DFT results

hexafluorobutadiene adsorbed on GaN(0001), with NH2 on three in four of the top Ga atoms and NH3 on the rest (not dissociated, surface concentration 0.95E14 cm-2) was studied in r2SCAN+rVV10 (remark: the slab has an unscreened polarization field; at best metastable, as a reacted form is lower in r2SCAN+rVV10), where its smallest interatomic distance between non-bonded adsorbate C and surface N atoms equals 3.04 angstrom.